Computed values

When Sr3AsP [R3c] is calculated with HSE, the calculated smallest direct gap is 1.58 eV.
We ran r²SCAN on Li3C2Br [Cm] and found that its bulk elastic modulus is 25 GPa.
We ran r2SCAN+rVV10 on NaCo2InIr2S8 [P-1] and found that its average volume per atom is 18 Å3/atom.
We ran r²SCAN on Ca3Ni4 [P-6m2] and found that its mass density is 4.19 g/cm³, its decomposition energy (negative if stable) is 83 meV per atom, its E_coh per atom is 3.59 eV atom⁻¹ and its density of states at the Fermi level is 0.90 per eV per atom.
As measured, FeSi (cubic, P213) has a density of 6.1 g/cm³ (298 K). We ran r²SCAN on B2 iron monosilicide and found that its mass density is 6.87 g/cm³, its E_coh per atom is 4.94 eV atom⁻¹ and its density of states at the Fermi level is 0.129 per eV per atom.
We ran r²SCAN on CoScAsTe [P3m1] and found that its average volume per atom is 22 Å3/atom.
We ran r²SCAN on B3AsO6 [R3] and found that its heat of formation is -2.2 eV atom⁻¹.
When SnNiSb2S6 [P21] is calculated with r2SCAN+rVV10, the average volume per atom is 21 Å3/atom.
When SnCs4Te4 [I-42m] is calculated with r2SCAN+rVV10, the average volume per atom is 71 Å3/atom.
When Fe3Tl2CsO6 [P321] is calculated with r2SCAN+rVV10, the calculated Eg is 2.5 eV.
When SnCuV2 [P21/m] is calculated with r²SCAN, the average volume per atom is 15 Å3/atom.
We ran GGA-PBEsol on MnNb3 [Pm-3n] and found that its average volume per atom is 16 Å3/atom.
We ran PBEsol+DMFT at 600 K with a fixed double counting, paramagnetic on Co2Te3 [R-3] (double counting: fixed, bands: pbesol, kelvin: 600) and found that its charge gap of the paramagnetic DMFT solution is 0.0 eV, its DMFT quasiparticle mass enhancement m*/mb is 1.37, its DMFT-calculated electronic heat capacity coefficient per f.u. is 11.8 mJ/(mol K²), its largest long-lived local moment along one axis in paramagnetic DMFT is 0.40 μB and its largest unscreened (instantaneous) local moment along one axis within DMFT is 1.40 μB.
We ran r²SCAN on bismuth niobate (BiNbO4) [Pnna] and found that its G is 35 GPa and its Young's modulus is 92 GPa.
We ran r²SCAN on SnTi3N [Pm-3m] and found that its bulk elastic modulus is 151 GPa.
We ran r²SCAN on a (210)-oriented surface of bismuth pyrotitanate (Bi2Ti2O7) [Fd-3m] (remark: perhaps lowered by a distortion) and found that its specific surface energy is 0.7 J/m2.